{"compound": "triclinic NbSeO4", "space_group": "No. 1", "method": "r²SCAN+rVV10", "formation energy [eV/atom]": -1.94}
{"compound": "monoclinic BiGaZr5", "space_group": "No. 11", "method": "r2SCAN", "formation energy [eV/atom]": -0.40}
{"compound": "triclinic InWCa3As5", "space_group": "No. 1", "method": "r2SCAN", "formation energy [eV/atom]": -0.62}
{"compound": "monoclinic HfAlNaSe4", "space_group": "No. 12", "method": "r2SCAN", "formation energy [eV/atom]": -1.31}
{"compound": "rhombohedral MoSnInCdO6", "space_group": "No. 146", "method": "r²SCAN+U", "formation energy [eV/atom]": -1.81}
{"compound": "monoclinic AlCa2AsO6", "space_group": "No. 14", "method": "r2SCAN", "formation energy [eV/atom]": -2.72}
{"compound": "monoclinic IrZrPtS5", "space_group": "No. 11", "method": "r²SCAN+rVV10", "formation energy [eV/atom]": -0.95}
{"compound": "tetragonal CoPa2C2", "space_group": "No. 139", "method": "r2SCAN", "formation energy [eV/atom]": -0.48}
{"compound": "monoclinic RuTc5Sb", "space_group": "No. 11", "method": "r2SCAN", "formation energy [eV/atom]": 0.04}
{"compound": "BaCo2O4", "space_group": "Cmc21", "method": "HSE06", "formation energy [eV/atom]": -1.79}
{"compound": "Ca10Cr6BO26", "space_group": "P-1", "method": "r2SCAN", "formation energy [eV/atom]": -2.73}
{"compound": "triclinic Fe17ZnMg6O31N", "space_group": "No. 1", "method": "r2SCAN", "formation energy [eV/atom]": -1.87}